Calculations on Sc2AlN3 (space group I4/mmm) (+2% biaxial strain in the (001) plane) with TM yield an energy relative to the unstrained cell of 9.834 meV/atom and a mean in-plane stress, positive in tension of 7.547 GPa.
With r²SCAN, we obtain for Na2MgHgF6 (space group R3) (+1% uniaxial deformation along [1-100]) an energy relative to the unstrained cell of 0.245 meV/atom and a uniaxial stress, positive in tension of 0.597 GPa.
With r2SCAN+rVV10, we obtain for Pb5SnS4Se2 (space group P-3m1) (ε_biax = +2.4% in the (11-20) plane) an energy relative to the unstrained cell of 9.837 meV/atom and a mean in-plane stress, positive in tension of 2.370 GPa.
With r²SCAN, we obtain for zinc blende ZnSe (-0.5% uniaxial deformation along [110]) an energy relative to the unstrained cell of 0.163 meV/atom and a uniaxial stress, positive in tension of -0.417 GPa.
Calculations on CaAg3Ga2 (space group Cmmm) (ε_biax = -2% in the (001) plane) with HISS (remark: doubtful) yield an energy relative to the unstrained cell of 7.019 meV/atom.
Calculations on RuPtO4 (space group Cmmm) (-1.2% biaxial strain in the (001) plane) with HSE06 yield an energy relative to the unstrained cell of 4.504 meV/atom and a mean in-plane stress, positive in tension of -5.835 GPa.
With PET-OMAD-S+D3(BJ) (machine-learned potential), we obtain for Hg2Cd2Se3Te (space group Pm) (ε_biax = +1.5% in the (100) plane) an energy relative to the unstrained cell of 3.129 meV/atom and a mean in-plane stress, positive in tension of 1.162 GPa.
With GGA-PBEsol, we obtain for In2Ga4AlP7 (space group Imm2) (+1% uniaxial deformation along [100]) an energy relative to the unstrained cell of 0.778 meV/atom and a uniaxial stress, positive in tension of 1.150 GPa.
With r2SCAN+rVV10, we obtain for trigonal Se (+1.5% strain along [1-100], no Poisson relaxation) (remark: doubtful: it relaxed to a cell whose proportions differ from the given one's by over 8%) an energy relative to the unstrained cell of 0.399 meV/atom and a uniaxial stress, positive in tension of 0.309 GPa.
With GGA-PBEsol, we obtain for Cu2ZnSnS4 (space group I-4) (ε_biax = +1.2% in the (001) plane) an energy relative to the unstrained cell of 1.474 meV/atom and a mean in-plane stress, positive in tension of 1.005 GPa.
With PET-MAD-S 1.6 (machine-learned potential), we obtain for Ga4P3As (space group P3m1) (ε_biax = +0.5% in the (11-20) plane) an energy relative to the unstrained cell of 0.546 meV/atom and a mean in-plane stress, positive in tension of 0.830 GPa.
Calculations on SiC (space group Imm2) (ε_biax = +3% in the (001) plane) with r²SCAN yield an energy relative to the unstrained cell of 31.21 meV/atom and a mean in-plane stress, positive in tension of 14.15 GPa.
With PET-OMAD-S (machine-learned potential), we obtain for GeSiC2 (space group P-4m2) ((001)-plane biaxial strain: +2.4%, cell clamped out of plane) an energy relative to the unstrained cell of 17.60 meV/atom and a mean in-plane stress, positive in tension of 10.09 GPa.
Calculations on Cs4TlBr5 (space group I4) (+1% biaxial strain in the (001) plane, other dimensions held) with GGA-PBEsol yield an energy relative to the unstrained cell of 0.943 meV/atom and a mean in-plane stress, positive in tension of 0.330 GPa.
Calculations on Ba2AgAuSb2 (space group Pc) (-0.5% uniaxial strain along [100]) with GGA-PBEsol yield an energy relative to the unstrained cell of 0.133 meV/atom and a uniaxial stress, positive in tension of -0.285 GPa.
With rVV10, we obtain for Hf2ZrS2Se4 (space group C2/m) (-3% biaxial strain in the (001) plane) an energy relative to the unstrained cell of 11.60 meV/atom and a mean in-plane stress, positive in tension of -2.667 GPa.
Calculations on MgHg3S2Te2 (space group R3m) (+2% biaxial strain in the (0001) plane, other dimensions held) with r²SCAN yield an energy relative to the unstrained cell of 7.455 meV/atom and a mean in-plane stress, positive in tension of 1.891 GPa.
Calculations on tetradymite-type Sb2SeTe2 (space group R-3m) (+2.25% shear strain between [1-100] and [0001]) with r2SCAN+rVV10 yield an energy relative to the unstrained cell of 0.765 meV/atom and a shear stress of 0.332 GPa.
Calculations on BaBi2O4 (space group C2/m) (+1.2% biaxial strain in the (100) plane) with r2SCAN+D3(BJ)-ATM yield an energy relative to the unstrained cell of 1.192 meV/atom and a mean in-plane stress, positive in tension of 0.816 GPa.
Calculations on MoSTe (space group Cm) (+3% strain along [010], no Poisson relaxation) with r2SCAN+D3(BJ) yield an energy relative to the unstrained cell of 9.661 meV/atom and a uniaxial stress, positive in tension of 4.508 GPa.
Calculations on BN (space group P-6m2) (+1.5% uniaxial strain along [0001]) with vdW-DF-cx yield an energy relative to the unstrained cell of 0.298 meV/atom and a uniaxial stress, positive in tension of 0.701 GPa.
With vdW-DF3-opt2, we obtain for CuGaSeTe (space group I212121) (+2.4% biaxial strain in the (100) plane) an energy relative to the unstrained cell of 5.181 meV/atom and a mean in-plane stress, positive in tension of 1.570 GPa.
With r²SCAN, we obtain for Ag2Al2SSe3 (space group C2) (+2.4% uniaxial deformation along [100]) an energy relative to the unstrained cell of 1.877 meV/atom and a uniaxial stress, positive in tension of 1.089 GPa.
Calculations on BaMgOPo (space group P63mc) (+3% biaxial strain in the (0001) plane) with r2SCAN+D4 yield an energy relative to the unstrained cell of 13.43 meV/atom and a mean in-plane stress, positive in tension of 2.431 GPa.
With r²SCAN, we obtain for CaFe2O4-type SrIn2O4 (ε_biax = +0.8% in the (001) plane) an energy relative to the unstrained cell of 1.336 meV/atom and a mean in-plane stress, positive in tension of 1.999 GPa.
With GGA-PBEsol, we obtain for MgCdPt2In2 (space group P-4m2) (ε_biax = +2% in the (001) plane) (remark: doubtful) an energy relative to the unstrained cell of 6.206 meV/atom.
With GGA-PBEsol, we obtain for argutite (GeO2) ([001], [100] shear strain component = +1.8%) an energy relative to the unstrained cell of 1.352 meV/atom and a shear stress of 2.549 GPa.
With GGA-PBEsol, we obtain for AgHg2InS4 (space group I-42m) (+3% strain along [001], no Poisson relaxation) an energy relative to the unstrained cell of 4.917 meV/atom and a uniaxial stress, positive in tension of 2.104 GPa.
With r²SCAN, we obtain for SrSi2-type BaSi2 (+1% uniaxial deformation along [001]) an energy relative to the unstrained cell of 0.568 meV/atom and a uniaxial stress, positive in tension of 0.707 GPa.
With PET-OMAD-S (machine-learned potential), we obtain for Hf2MoSiC4 (space group P3m1) (+2.25% uniaxial strain along [1-100]) an energy relative to the unstrained cell of 3.152 meV/atom and a uniaxial stress, positive in tension of 3.383 GPa.
Calculations on zinc blende InP (space group F-43m) ((110)-plane biaxial strain: +2%, cell clamped out of plane) with Vashishta (force field) yield an energy relative to the unstrained cell of 9.953 meV/atom and a mean in-plane stress, positive in tension of 2.999 GPa.
With SevenNet-0 (machine-learned potential), we obtain for cubic perovskite SrFeO3 (space group Pm-3m) (ε_biax = -3% in the (110) plane) an energy relative to the unstrained cell of 14.57 meV/atom and a mean in-plane stress, positive in tension of -6.990 GPa.